Calculated properties

1. HfO₂(-111) (monoclinic, hydroxylated, 2.3 terminal OH nm⁻² + 2.3 bridging OH nm⁻²), C atom (in C2H6GaO; bonded to 3 H and C) of the adsorbed product of the step O-GaEt2* + H2O → O-GaEt(OH)* + C2H6 (earlier: GaEt3 binds at O-H and loses Et as C2H6), adsorption density 0.76 nm⁻²: r2SCAN ΔSCF on r2SCAN+rVV10 geometries (remark: not checked against measurements; the product may have lower forms) ΔEB(C 1s) relative to C bound to 3 H and C in the free Ga(C2H5)3 molecule -0.17 eV, initial-state part of the C 1s shift (relative to C bonded to 3 H and C in gaseous GaEt3) 0.61 eV, final-state contribution to the C 1s core-level binding-energy shift relative to C bonded to 3 H and C in gas-phase GaEt3 -0.78 eV
2. α-cristobalite SiO2(101) with 4.9 single silanols per nm², reaction O-SiHCl(OH)* + H2O → O-SiH(OH)2* + HCl (co-reactant's ligand exchange; following O-H* + SiHCl3 → O-SiHCl2* + HCl and then O-SiHCl2* + H2O → O-SiHCl(OH)* + HCl; the grafted Si is bonded to one O of the surface), 1.63 nm² cell: transition-state theory on HSE06-D3(BJ)//r2SCAN+rVV10 (remark: r2SCAN+rVV10 missed its lab check on barriers; a higher saddle may lie on the way) log10 of the first-order rate constant in s⁻¹ for barrier crossing from the adsorbed state at 300 °C 2.5, log10 of the first-order rate constant in s⁻¹ for barrier crossing from the adsorbed state at 400 °C 3.8
3. α-aluminium oxide, interstitial tungsten atom (Wᵢ), charge +2, spin 1, about S6 symmetry, nucleus: Al with 6 O at 1.81 to 2.00 Å, 2.89 Å from the atom with the most spin, mean of 6 alike: r2SCAN on HSE06 geometries (remark: the isotropic part lacks core polarization) ²⁷Al isotropic hyperfine coupling constant 5.05 MHz, ²⁷Al dipolar hyperfine coupling b (A∥ = a_iso + 2b) 0.66 MHz